Computed values

Task: estimate the PBEsol ΔSCF on r2SCAN+rVV10 geometries result for a C atom (in C8H17CoN2; bonded to 3 H and C; C-C 1.50 Å) of the adsorbed product of the step O-H* + Co(iPr-amd)2 → O-Co(iPr-amd)* + HiPr-amd (iPr-amd = N,N'-diisopropylacetamidinato) on (101)-oriented α-cristobalite SiO2 with a single-silanol surface concentration of 4.9 × 10¹⁴ cm⁻² (surface concentration Γ = 0.61 nm⁻²) (remark: not checked against measurements; the product may have lower forms).
Answer: C 1s chemical shift referenced to the carbon atom bonded to 4 H in the free CH4 molecule 0.06 eV

Q: What does RPBE ΔSCF on r2SCAN+rVV10 geometries give for a C atom (in CH3; bonded to 3 H, and to 2 Cu of the surface) of the adsorbed product of the step AlMe3 → AlMe2* + Me* on bare Cu(110) (coverage 0.93 per nm²) (remark: not checked against measurements; the product may have lower forms)?
A: The vacuum-referenced C 1s BE shift (adsorbate-free substrate's work function added) from the vapor-phase AlMe3 value for C with bonds to 3 H and Al is -1.63 eV.

Q: What does r2SCAN ΔSCF on r2SCAN+rVV10 geometries give for a C atom (in C5H5Mg; bonded to H and 2 C; one of 2 alike) of the adsorbed product of the step N-H* + MgCp2 → N-Mg(C5H5)* + CpH on AlN(10-10), with one NH2 on each top Al and one H on each top N (coverage 1.08 per nm²) (remark: not checked against measurements; the product may have lower forms)?
A: The chemical shift of the C 1s binding energy against C with H, 2 C and Mg neighbours in magnesocene vapour is -1.62 eV, the initial-state part of the C 1s binding-energy shift relative to C bonded to H, 2 C and Mg in gas-phase MgCp2 is -0.68 eV and the final-state effect on the C 1s BE shift, referenced to C bonded to H, 2 C and Mg in the gas-phase MgCp2 molecule is -0.94 eV.

Q: What does r2SCAN ΔSCF on r2SCAN+rVV10 geometries give for a C atom (bonded to 3 H and N; one of 3 alike) of intact adsorbed NMe3 on bare, distorted (100) surface of cubic TaN (surface concentration Γ = 0.65 nm⁻²) (remark: not checked against measurements; the thin slab distorts; the surface is metastable, as it has a lower form; the slab is probably too thin, so it may be 0.4 eV off; the hole is probably overscreened in this small cell)?
A: The core-level C 1s binding-energy shift (relative to C bonded to 3 H and N in gaseous NMe3, after adding the adsorbate-free surface's work function) is -1.13 eV and the final-state (screening) part of the C 1s shift (relative to C bonded to 3 H and N in gaseous NMe3, after adding the adsorbate-free surface's work function) is -2.39 eV.

Q: What does PBEsol ΔSCF on r2SCAN+rVV10 geometries give for a C atom (in C2H6Al; bonded to 3 H and Al; one of 2 alike) of the adsorbed product of the step AlMe3 → AlMe2* + Me* on MgO(100) (clean surface) (surface concentration Γ = 0.71 nm⁻²) (remark: not checked against measurements; the product may have lower forms)?
A: The ΔBE(C 1s) vs. C bonded to 3 H and Al in AlMe3(g) is -1.82 eV.

Q: What does HSE06 ΔSCF on r2SCAN+rVV10 geometries give for a C atom (in C9H17N2Zr; bonded to 3 H and N; one of 4 alike) of the adsorbed product of the step ZrCp(NMe2)3 → Zr(C5H5)(NMe2)2* + NMe2* on clean Ge(100)-p(2×2) with buckled dimers (surface concentration Γ = 0.78 nm⁻²) (remark: not checked against measurements; the product may have lower forms)?
A: The C 1s CLS w.r.t. C coordinated to 3 H and 1 N in the free CpZr(NMe2)3 molecule is -0.21 eV.

Task: estimate the HSE06 ΔSCF on r2SCAN geometries result for a Be-on-Si substitution neighboring a Cl-on-C substitution (Be_{Si}–Cl_{C}) in 4H-SiC (P6_3mc) (4H polytype, charge +1, on the C site with 4 Si at 1.89 Å and the Si site with 4 C at 1.89 to 1.90 Å, atom: C with 1 Be at 1.80 Å and 3 Si at 1.85 Å, 1.8 Å from the defect) (remark: such values missed their lab check).
Answer: C 1s core-level shift relative to the same site in the perfect crystal -0.50 eV and C 1s binding energy minus its site-averaged value in the defect-free lattice -0.47 eV

Q: What does HSE06 ΔSCF on r2SCAN+rVV10 geometries give for a C atom (bonded to 3 H and C; one of 2 alike) of intact adsorbed acetylacetone (enol) on clean monoclinic HfO2(-111) slab (surface concentration Γ = 0.76 nm⁻²) (remark: not checked against measurements; at best metastable, as a reacted form is lower)?
A: The C 1s binding energy shift referenced to gas-phase 2,4-pentanedione (C bonded to 3 H and C), mean over 2 such atoms is -1.05 eV.

Q: What does r2SCAN ΔSCF on r2SCAN+rVV10 geometries give for a C atom (bonded to N and 3 C; one of 2 alike) of intact adsorbed SiH2(NHtBu)2 on bare Mo(110) (coverage 0.65 per nm²) (remark: not checked against measurements; at best metastable, as a reacted form is lower)?
A: The core-level C 1s binding-energy shift (relative to C bonded to N and 3 C in gaseous SiH2(NHtBu)2, after adding the adsorbate-free surface's work function) is -0.29 eV, the initial-state part of the C 1s shift (relative to C bonded to N and 3 C in gaseous SiH2(NHtBu)2, after adding the adsorbate-free surface's work function) is 1.58 eV and the final-state (screening) part of the C 1s shift (relative to C bonded to N and 3 C in gaseous SiH2(NHtBu)2, after adding the adsorbate-free surface's work function) is -1.87 eV.

Q: What does PBEsol ΔSCF on r2SCAN+rVV10 geometries give for a C atom (in C2H5Zn; bonded to 3 H and C) of reacted ZnEt2 (split into C2H5Zn (on Ga and O) and C2H5 (on Ga)) on bare (010) β-Ga2O3 (surface concentration Γ = 0.73 nm⁻²) (remark: not checked against measurements; the surface is metastable, as it has a lower form; other products may be lower)?
A: The ΔBE(C 1s) relative to the C bonded to 3 H and C in gaseous diethylzinc is 0.14 eV.

Task: estimate the RPBE ΔSCF on r2SCAN+rVV10 geometries result for a C atom (bonded to H and 2 C, and to Ru of the surface) of intact adsorbed (2,4-dimethylpentadienyl)(ethylcyclopentadienyl)ruthenium on RuAl(110) (clean surface) (surface concentration Γ = 1.00 nm⁻²) (remark: not checked against measurements; partly dissociated, with a bond stretched by over 18%).
Answer: core-level C 1s binding-energy shift (relative to C bonded to H, 2 C and Ru in gaseous Ru(EtCp)(dmpd), 1.43, 1.43 and 2.18 Å from its heavy neighbours, after adding the adsorbate-free surface's work function) -1.17 eV

Q: What does HSE06 ΔSCF on r2SCAN+rVV10 geometries give for a C atom (bonded to 2 H and C, and to Zn of the surface) of intact adsorbed C2H4 on (0001) face of wurtzite-structure ZnO after hydroxylation, carrying 5.6 OH bridges per nm² (surface concentration Γ = 0.92 nm⁻²) (remark: not checked against measurements; the slab has an unscreened polarization field; a bond of the surface opens)?
A: The C 1s binding energy minus that of C bonded to 2 H and C in gaseous C2H4 is -4.35 eV.

Q: What does PBEsol ΔSCF on r2SCAN geometries give for a substitutional Mg impurity neighboring a substitutional S impurity (Mg_{C}–S_{C}) in C (Fd-3m) (charge 0, atom: C with 3 C at 1.47 to 1.55 Å and 1 Mg at 1.80 Å, 1.8 Å from the defect) (remark: such values missed their lab check; one k-point can split like atoms by about 0.3 eV)?
A: The EB(C 1s) − EB(C 1s, perfect crystal) is -2.70 eV.

Task: estimate the PBEsol ΔSCF on r2SCAN+rVV10 geometries result for a C atom (bonded to 3 H and C; one of 4 alike) of intact adsorbed Zr(NEtMe)4 on bare (0001) β-Si3N4 (surface concentration Γ = 0.67 nm⁻²) (remark: not checked against measurements; the surface is metastable, as it has a lower form; partly dissociated, with a bond stretched by over 18%).
Answer: ΔBE(C 1s) relative to the C bonded to 3 H and C in gaseous tetrakis(ethylmethylamino)zirconium 0.36 eV

Q: What does PBEsol ΔSCF on r2SCAN+rVV10 geometries give for a C atom (bonded to 3 H and C) of intact adsorbed butanal on hydroxylated anatase TiO2(001) slab with 4.7 terminally bound OH per nm² of surface (surface concentration Γ = 0.78 nm⁻²) (remark: not checked against measurements; the real surface's full reconstruction is left out; at best metastable, as a reacted form is lower; a bond of the surface opens)?
A: The core-level C 1s binding-energy shift (relative to C bonded to 3 H and C in gaseous butanal) is -0.36 eV.

Q: What does r2SCAN ΔSCF on r2SCAN+rVV10 geometries give for a C atom (in CH3; bonded to 3 H, and to 2 Rh of the surface) of the adsorbed product of the step OMe* → O* + CH3* (earlier: OMe is adsorbed alone) on clean Rh(111) (surface concentration Γ = 1.01 nm⁻²) (remark: not checked against measurements; the product may have lower forms)?
A: The core-level C 1s binding-energy shift (relative to C bonded to 3 H and O in gaseous MeOH, after adding the adsorbate-free surface's work function) is -3.92 eV, the initial-state part of the C 1s shift (relative to C bonded to 3 H and O in gaseous MeOH, after adding the adsorbate-free surface's work function) is 0.29 eV and the final-state (screening) part of the C 1s shift (relative to C bonded to 3 H and O in gaseous MeOH, after adding the adsorbate-free surface's work function) is -4.21 eV.

Q: What does RPBE ΔSCF on r2SCAN+rVV10 geometries give for a C atom (in a molecule with no bond to the surface; bonded to 3 H and C; one of 3 alike) of intact adsorbed AlEt3 on (0001) surface of ruthenium with every fcc hollow occupied by one hydrogen atom (surface concentration Γ = 0.99 nm⁻²) (remark: not checked against measurements)?
A: The core-level C 1s binding-energy shift (relative to C bonded to 3 H and C in gaseous AlEt3, after adding the adsorbate-free surface's work function) is -1.63 eV.

Q: What does r2SCAN ΔSCF on r2SCAN+rVV10 geometries give for a C atom (bonded to 2 H, N and C; C-N 1.46 Å, C-C 1.53 Å; one of 2 alike) of intact adsorbed Zr(NEtMe)4 on clean Si(100)-p(2×2) with buckled dimers (surface concentration Γ = 0.42 nm⁻²) (remark: not checked against measurements; partly dissociated, with a bond stretched by over 18%)?
A: The C 1s BE shift vs. the C bonded to C, N and 2 H in tetrakis(ethylmethylamino)zirconium vapour is -0.16 eV, the initial-state part of the C 1s shift (relative to C bonded to 2 H, N and C in gaseous Zr(NEtMe)4) is 1.23 eV and the final-state (screening) part of the C 1s shift (relative to C bonded to 2 H, N and C in gaseous Zr(NEtMe)4) is -1.39 eV.

Task: estimate the PBEsol ΔSCF on r2SCAN+rVV10 geometries result for a C atom (bonded to 3 H and C; one of 3 alike) of intact adsorbed AlEt3 on GaN(10-10) (clean surface) (surface concentration Γ = 1.01 nm⁻²) (remark: not checked against measurements; at best metastable, as a reacted form is lower).
Answer: C 1s core-level shift with respect to C bound to 3 H and one C in gas-phase triethylaluminum -0.48 eV

Q: What does RPBE ΔSCF on r2SCAN+rVV10 geometries give for a C atom (in C12H9Co2O6; bonded to C and 2 Co, and to Pt of the surface) of reacted dicobalt hexacarbonyl tert-butylacetylene (split into C12H9Co2O6 (on Pt) and H (on Pt)) on clean Pt(111) (surface concentration Γ = 0.94 nm⁻²) (remark: not checked against measurements; other products may be lower)?
A: The core-level C 1s binding-energy shift (relative to C bonded to H, C and 2 Co in gaseous CCTBA, after adding the adsorbate-free surface's work function) is -1.12 eV.

Q: What does PBEsol ΔSCF on r2SCAN+rVV10 geometries give for a C atom (in C2H4; bonded to 2 H and C, and to Ge of the surface) of reacted C2H4 (inserted into a surface Ge-Si bond) on (2×1)-reconstructed Si0.5Ge0.5(100) with each dimer atom capped by a single Cl (surface concentration Γ = 0.82 nm⁻²) (remark: not checked against measurements; one random arrangement of the alloy; other products may be lower)?
A: The C 1s binding energy minus that of C bonded to 2 H and C in gaseous C2H4 is -1.21 eV.

Q: What does PBEsol ΔSCF on r2SCAN+rVV10 geometries give for a C atom (in C6H6N; bonded to H and 2 C; one of 5 alike) of the adsorbed product of the step OH* + aniline → NHPh* + H2O on La2O3(0001) (hexagonal, hydroxylated, 10.0 OH/nm²) (surface concentration Γ = 0.83 nm⁻²) (remark: not checked against measurements; one of several forms of this termination; the surface is metastable, as it has a lower form; the product may have lower forms; a little less sure, as it converged slowly)?
A: The core-level C 1s binding-energy shift (relative to C bonded to H and 2 C in gaseous aniline, C-C 1.39 to 1.40 Å) is -1.98 eV.

Q: What does r2SCAN ΔSCF on r2SCAN+rVV10 geometries give for a C atom (in C11H24HfN3, which has no bond to the surface; bonded to 3 H and N; one of 6 alike) of reacted HfCp(NMe2)3 (turned into C11H24HfN3 (with H from the slab, with no bond to the surface)) on O-terminated TiN(111) (1 ML of O on the sites of the next N layer, with H on one third of the O atoms) (surface concentration Γ = 0.62 nm⁻²) (remark: not checked against measurements; an idealized termination; other products may be lower; the hole is probably overscreened in this small cell; a charge-transfer final state, so the main line may lie higher)?
A: The C 1s CLS (ref.: C bonded to 3 H and N in HfCp(NMe2)3 gas, WF of adsorbate-free surface added) is 0.06 eV and the final-state (screening) part of the C 1s shift (relative to C bonded to 3 H and N in gaseous HfCp(NMe2)3, after adding the adsorbate-free surface's work function) is -1.35 eV.

Task: estimate the PBEsol ΔSCF on r2SCAN+rVV10 geometries result for a C atom (in C7H10Pt; bonded to H and 2 C, and to 2 Co of the surface) of reacted Pt(MeCp)Me3 (split into C7H10Pt (on Co) and 2 × CH3 (on Co)) on clean Co(0001) (surface concentration Γ = 1.19 nm⁻²) (remark: not checked against measurements; other products may be lower).
Answer: core-level C 1s binding-energy shift (relative to C bonded to H, 2 C and Pt in gaseous Pt(MeCp)Me3, a mean over 2 such atoms, after adding the adsorbate-free surface's work function) -0.85 eV

Task: estimate the HSE06 ΔSCF on r2SCAN+rVV10 geometries result for a C atom (bonded to 2 H, O and C; one of 5 alike) of intact adsorbed Nb(OEt)5 on hydroxylated (0001) surface of α-Al2O3 with a bridging OH density of 15.3 nm⁻² (surface concentration Γ = 0.73 nm⁻²) (remark: not checked against measurements).
Answer: core-level C 1s binding-energy shift (relative to C bonded to 2 H, O and C in gaseous Nb(OEt)5) -0.86 eV

Q: What does PBEsol ΔSCF on r2SCAN+rVV10 geometries give for a C atom (bonded to 3 H and Al, and to W of the surface; one of 3 alike) of intact adsorbed AlMe3 on clean W(110) (surface concentration Γ = 0.88 nm⁻²) (remark: not checked against measurements; at best metastable, as a reacted form is lower)?
A: The vacuum-referenced C 1s BE shift (adsorbate-free substrate's work function added) from the vapor-phase AlMe3 value for C with bonds to 3 H and Al is -1.15 eV.

Task: estimate the r2SCAN ΔSCF on r2SCAN+rVV10 geometries result for a C atom (bonded to 3 H and C) of intact adsorbed acetic acid on clean Ta(110) (surface concentration Γ = 0.81 nm⁻²) (remark: not checked against measurements; at best metastable, as a reacted form is lower).
Answer: work-function-corrected C 1s BE shift (adsorbate-free surface Φ added) relative to C bonded to 3 H and C in gas-phase AcOH -1.23 eV, initial-state component of the C 1s binding-energy shift with respect to C bonded to 3 H and another C in the free AcOH molecule (vacuum-referenced by adding the adsorbate-free surface's work function) 1.16 eV and final-state term of the C 1s CLS (ref. C bound to 3 H and C in AcOH gas, adsorbate-free surface WF added) -2.39 eV

Q: What does RPBE ΔSCF on r2SCAN+rVV10 geometries give for a C atom (in CH3; bonded to 3 H, and to Al of the surface) of the adsorbed product of the step AlMe2(OiPr) → AlMe(OiPr)* + Me* on clean Al(111) (surface concentration Γ = 0.91 nm⁻²) (remark: not checked against measurements; the product may have lower forms)?
A: The ΔBE (C 1s, adsorbate-free surface WF added) vs. C bonded to 3 H and Al in the gas-phase DMAI monomer, AlMe2(OiPr) is -2.38 eV.

Q: What does PBEsol ΔSCF on r2SCAN+rVV10 geometries give for a C atom (bonded to 3 H and C) of intact adsorbed (1,3-cyclohexadiene)(methylcyclopentadienyl)iridium on Ir(111)-(2×2) with 0.25 ML of O in fcc sites (surface concentration Γ = 0.98 nm⁻²) (remark: not checked against measurements; partly dissociated, with a bond stretched by over 18%; a bond of the surface opens)?
A: The core-level C 1s binding-energy shift (relative to C bonded to 3 H and C in gaseous Ir(MeCp)(chd), after adding the adsorbate-free surface's work function) is -0.55 eV.

Q: What does PBEsol ΔSCF on r2SCAN+rVV10 geometries give for a C atom (in C2H6N; bonded to 3 H and N; one of 2 alike) of reacted ZrCp(NMe2)3 (split into C9H17N2Zr (on O and Zn) and C2H6N (on Ga)) on bare a-InGaZnO4 (surface concentration Γ = 0.86 nm⁻²) (remark: not checked against measurements; one small patch, and a learned potential made the glass; other products may be lower)?
A: The C 1s CLS w.r.t. C coordinated to 3 H and 1 N in the free CpZr(NMe2)3 molecule is 0.16 eV.

Q: What does r2SCAN ΔSCF on r2SCAN+rVV10 geometries give for a C atom (bonded to 2 H and 2 C; one of 2 alike) of intact adsorbed BuSH on pristine (001) facet of C54-type TiSi2 (surface concentration Γ = 0.64 nm⁻²) (remark: not checked against measurements; the thin slab distorts; the surface is metastable, as it has a lower form; the hole is probably overscreened in this small cell)?
A: The core-level C 1s binding-energy shift (relative to C bonded to 2 H and 2 C in gaseous BuSH, the lower in binding energy of 2 such, after adding the adsorbate-free surface's work function) is -1.11 eV, the initial-state part of the C 1s shift (relative to C bonded to 2 H and 2 C in gaseous BuSH, the lower in binding energy of 2 such, after adding the adsorbate-free surface's work function) is 0.82 eV and the final-state (screening) part of the C 1s shift (relative to C bonded to 2 H and 2 C in gaseous BuSH, the lower in binding energy of 2 such, after adding the adsorbate-free surface's work function) is -1.93 eV.